Simulation summary

Within r2SCAN meta-GGA, the Mg-Pt-Zn compound Mg2Pt2Zn (Immm) is found to have an E_f of -0.8 eV atom⁻¹.
the zirconium nickel antimonide Zr2NiSb2 (P63/mmc) was studied in r2SCAN meta-GGA, where its ε′(633 nm) equals 5.4 and its imaginary permittivity ε″ at 633 nm equals 17.
Within r2SCAN meta-GGA, the Mg-Mn-Pd-Pt compound MgMnPdPt (I-4m2) is found to have a magnitude of m_s(Mn) with SOC of 4.13 Bohr magnetons.
Within r2SCAN meta-GGA, the Ba-Ag-Sn compound BaAg2Sn2 (I4/mmm) is found to have a Ba 5d contribution to N(E_F) in states per eV per Ba atom of 0.61, an Ag 4d contribution to N(E_F) in states per eV per Ag atom of 0.073, a Sn 5s contribution to N(E_F) in states per eV per Sn atom of 0.087 and a Sn 5p contribution to N(E_F) in states per eV per Sn atom of 0.60.
the lanthanum aluminum selenide LaAlSe3 (C2/m) was studied in r²SCAN+rVV10, where its b-axis electron effective mass equals 0.52 m0, its electron effective mass at 11° from [10−1] equals 0.65 m0 and its effective electron mass at 30° to the ab-plane normal equals 0.83 m0.
the vanadium molybdenum antimonide V6Mo5Sb (Immm) was studied in r2SCAN meta-GGA, where its volume per atom equals 15 A^3/atom.
Within r2SCAN meta-GGA, the Fe-Co compound FeCo3 (Immm) is found to have a shear modulus of 111 GPa, a Young's modulus of 282 GPa, a negative ratio of transverse to axial strain of 0.27, a volumetric mass density of 8.64 g/cm³, a bulk modulus of 202 GPa and a universal anisotropy factor A_U of 0.83.
Within r2SCAN meta-GGA, Ru5Ga6 (Immm) is found to have a Ru 4d PDOS per atom integrated over occupied states of 7.5, a DOS-weighted average of E − E_F over occupied Ru 4d states of -2.03 eV, a Ga 4s PDOS per atom integrated over occupied states of 1.0, a DOS-weighted average of E − E_F over occupied Ga 4s states of -7.22 eV, a Ga 4p PDOS per atom integrated over occupied states of 1.9 and a DOS-weighted average of E − E_F over occupied Ga 4p states of -3.83 eV.
the calcium aluminum oxide CaAl2O4 (P21/c) was studied in r2SCAN meta-GGA, where its m_e* at 32° from c equals 0.43 m0, its b-axis electron effective mass equals 0.43 m0 and its electron effective mass at 32° from the normal to the bc plane equals 0.46 m0.
Within r²SCAN + spin-orbit coupling, C18H24MgN2O10 (P-1) is found to have a valence-band spin-splitting energy of 0.00 meV, a valence-band spin-splitting coefficient α of 0.00 eV Å, an energy separation of the spin-split conduction bands of 0.00 meV and a conduction-band spin-splitting constant α of 0.00 eV Å.
Within r2SCAN meta-GGA, ZnGa5Al6 (C2/m) is found to have a bare conduction-electron plasma energy E_p of 11.03 eV, a lowest of the three principal unscreened plasma energies of 10.80 eV, a lowest plasmon frequency of 14.77 eV, a localised surface plasmon Q factor (−ε_1/ε_2) for 633 nm light of 3.0, an absorptance averaged over the solar spectrum in the opaque limit of 8 % and a luminous transmittance of a 10 nm thick film of 8 %.
Within r²SCAN shifted to the HSE06 gap, Th3PN3 (R-3) is found to have a n_∞ of 2.89, an ε_∞ of 8.35, an index of refraction at 589 nm of 3.07, a Δn (long-wavelength limit) of 0.093, an optical anisotropy Δn (589 nm) of 0.145 and an optical absorption edge at 1 μm⁻¹ (direct transitions only) of 1.28 eV.